According to r2SCAN molecular dynamics, the recoil ejection of SiCl from the surface of Cl/Si(100) at a coverage of 5.1 nm⁻² (substrate initially bare with p(2×2) buckled dimers) (kick along the outward normal to the group SiCl as a whole, which has 3 Si-Si bonds to the surface and whose Si lies 1.94 Å below the highest atom, 1.18 nm² cell at 0 K, one trajectory after a recoil of 9.406 eV) has an outward normal displacement Δz of SiCl at 9.77 fs of 0.51 Å, an outward normal displacement Δz of SiCl at 20.33 fs of 1.01 Å, an outward normal displacement Δz of SiCl at 34.08 fs of 1.55 Å, an outward normal displacement Δz of SiCl at 48.19 fs of 2.00 Å, an outward normal displacement Δz of SiCl at 69.14 fs of 2.56 Å and an outward normal displacement Δz of SiCl at 91.56 fs of 3.05 Å.